Formula, Space group, Method, V/N [Å3/atom]
YAuTe2, No. 156, r2SCAN+rVV10, 30